| crystal | case | method | Rh(4d) character of the attached electron's orbital at the anion's equilibrium geometry [%] | Rh(5s) character of the attached electron's orbital at the anion's equilibrium geometry [%] | O(2p) character of the attached electron's orbital at the anion's equilibrium geometry [%] |
|---|---|---|---|---|---|
| gaseous Rh(acac)(CO) | name: (acetylacetonato)(carbonyl)rhodium | ωB97M-V//ωB97X-D3(BJ) | 52 | 31 | 6 |